r2SCAN+rVV10 run on Ta(NMe2)5 adsorbed on α-cristobalite SiO2(101) with 4.9 single silanols per nm², 0.61 intact molecules per nm² (remark: this method missed its lab check; at best metastable, as a reacted form is lower in r2SCAN+rVV10) finished: binding energy to the surface (negative if bound) = -0.93 eV
rev-vdW-DF2//r2SCAN+rVV10 run on NMe3 adsorbed on bare Si(100), with buckled dimers (p(2×2)), 0.85 intact molecules per nm² (remark: the same calculation in r2SCAN+rVV10 missed its lab check) finished: binding energy to the surface (negative if bound) = -1.69 eV
RPA+rSE@PBEsol//r2SCAN+rVV10 run on HBr on fluorinated alpha-Al2O3(0001) with 15.3 bridge-bonded F per nm², 0.73 intact molecules per nm² (remark: not checked against measurements) finished: binding energy to the surface (negative if bound) = -0.13 eV
ωB97M-V//r2SCAN+rVV10 run on BF3 on the hydroxylated (-111) facet of monoclinic-phase HfO2 bearing both terminal (2.3 nm⁻²) and bridging (2.3 nm⁻²) OH, 0.76 intact molecules per nm² (remark: not checked against measurements) finished: binding energy to the surface (negative if bound) = -2.09 eV
optB88-vdW//rev-vdW-DF2 run on AlCl3 adsorbed on Mo(110) (remark: the same calculation in rev-vdW-DF2 missed its lab check; some starts fell apart, so it may be short-lived) finished: ΔE_ads (negative for stable adsorption) = -2.43 eV, formation energy with Al(s), HCl(g) and H2(g) as reference states = -5.72 eV